{"compound": "YSc2AuC", "space_group": "P4/mmm", "method": "DFT (r2SCAN)", "field gradient Vzz (Y) [×10²¹ V/m²]": -17.8, "field gradient's asymmetry (Y)": 0.00, "field gradient Vzz (Sc) [×10²¹ V/m²]": -13.5, "field gradient's asymmetry (Sc)": 0.03, "quadrupole coupling size (Sc) [MHz]": 71.8, "highest NQR line (Sc) [MHz]": 15.4}